DFT results

optB88-vdW predicts that tetragonal CaHf2Ir2 (I4/mmm) (lattice fixed to that of CaNb2Ir2) has a density of states within about 0.2 eV of the Fermi level of 0.686 states/eV per atom.
DFT (PBEsol) predicts that trigonal HfNb3Si2C6 (P3m1) (lattice fixed to that of HfTi3Si2C6) has a density of states within about 0.4 eV of the Fermi level of 0.378 states/eV per atom.
HSE06+BSE predicts that monoclinic ordered Al1.5Ga0.5O3 (Cm) has a binding energy of the lowest direct exciton of 0.571 eV, an energy of the lowest bright exciton of 5.515 eV and a refractive index at 589 nm with excitons of 1.783.
r2SCAN+D3(BJ) predicts that tetragonal LaGa4 (I4/mmm) has a volume of 20.2 Å³/atom.
r2SCAN meta-GGA gives Ga2PSb (R3m) (-1.2% uniaxial strain along [0001]) a volume of 24.2 Å³/atom.
HSE06 hybrid DFT gives monoclinic RbKAuAs (P2_1/m) a calculated smallest direct gap of 1.548 eV, a shear modulus (Hill average) of 8.89 GPa, a Young's modulus (Hill average) of 23.19 GPa, a Poisson's ratio (Hill average) of 0.305, a longitudinal speed of sound in a polycrystal of 2.477 km/s and a transverse speed of sound in a polycrystal of 1.313 km/s.
DFT (PBEsol) predicts that tetragonal Ti3ZnAlIn (I4/mmm) has a bulk modulus of 117 GPa.
r2SCAN meta-GGA predicts that orthorhombic K2Au2Se3S (Amm2) has a volume of 27.2 Å³/atom.
DFT-LDA predicts that cubic Ag6SbAsO8 (P23) has a calculated band gap of 0.00 eV.
DFT (PBEsol) predicts that tetragonal Si4C3Ge (I-42m) (+1.6% axial strain in the [001] direction) has an energy relative to the unstrained cell of 2.157 meV/atom and a uniaxial stress, positive in tension of 3.565 GPa.
DFT (PBEsol) predicts that orthorhombic Mg2CdTe2Se (Cmc2_1) has a mean electronic relative permittivity of 6.114 and a long-wavelength refractive index (mean over directions) of 2.473.
DFT (PBEsol) gives trigonal Li2Nb2Se3S (P3m1) (+3% [11-20] uniaxial strain, lateral dimensions fixed) a calculated band gap of 0.56 eV.